DFT (LDA) gives the (11-20) surface of InGa2Al2Sb5 in R3m (8.9 Å film) an IP of 4.9 eV.
DFT (LDA) predicts that a neutral sulfur vacancy (next to 3 W) in VWS4 in P-6m2, hexagonal (24-atom supercell, referenced to the pure elements) (remark: doubtful: it includes the strain energy of another functional's geometry) has an E_form of 4.0 eV.
MACE-MPA-0 (machine-learned potential) gives sulfur on the carbon site in LaB4C2 in Amm2, orthorhombic (substituted fraction x = 1/8) a substitutional energy of 2.1 eV.
DFT (r2SCAN) predicts that N substituting for C (4-fold site) in WSiC2 in R3m (1 in 14) has a substitutional energy of -1.7 eV.
PBEsol+D3 predicts that Al2In4P2As3Sb in P1 has a conduction-band effective mass of 0.07 m0.
DFT (PBEsol) predicts that neutral interstitial hydrogen in Si3Ge2Sn in P3m1, trigonal (biaxial ε∥ = +1%, (0001) plane in the ordered lattice's basis, cell size 24 atoms, μi at pure-element values) has an E_form of 1.0 eV.
PET-MAD-S 1.6 (machine-learned potential) gives Ta3HfC4 in P-43m, cubic an average volume per atom of 14 Å³/atom.
DFT (PBEsol) gives Nb4Si3C in Pm-3m, cubic a mean density of states in a window of roughly ±0.4 eV centred on EF of 0.590 states/eV per atom.
PET-MAD-S 1.6 (machine-learned potential) gives TiHfGe2Si2 in F222, orthorhombic a modulus of rigidity (Hill average) of 84.47 GPa and a Young's modulus (Voigt–Reuss–Hill average) of 204.3 GPa.
DFT (LDA) gives the (010) surface plane of W2SiGe3 in Amm2, orthorhombic (d_slab = 9.4 Å) a calculated energy gap of 0.0 eV.
DFT (PBEsol) gives LiNa2SbO4 in P-6m2, hexagonal (-1% biaxial strain in the (0001) plane, indexed on the ordered cell) a calculated largest Eg near the Fermi energy of 0.231 eV and a calculated highest occupied to lowest unoccupied eigenvalue gap of 0.000 eV.
DFT (r2SCAN) predicts that the (11-20) surface plane of Cd4S3Te in R-3m, rhombohedral (d_slab = 5.8 Å) has a mean density of states in a window of roughly ±0.2 eV centred on EF of 0.352 states/eV per atom.
DFT (PBEsol) gives Al2Cu in P2/m a mean density of states in a window of roughly ±0.4 eV centred on EF of 0.316 states/eV per atom.
SevenNet-l3i5 (machine-learned potential) predicts that MgAuCa6 in C2/m, monoclinic has an average volume per atom of 35 Å³/atom.
DFT (PBEsol) gives Ta2O5 in Pmmn, orthorhombic an E_form of -2.9 eV/atom. Measurements on Ta2O5 (phase not stated) find a formation enthalpy of -2048 kJ/mol (298 K).
MACE-MPA-0 (machine-learned potential) gives Si7CGe6 in Cm, monoclinic a modulus of rigidity (Hill average) of 36.62 GPa, a Young's modulus (Voigt–Reuss–Hill average) of 93.93 GPa, a Poisson's ratio from the Hill-averaged bulk and shear moduli of 0.282 and a theoretical Vickers hardness (Hv, empirical model) of 5.530 GPa.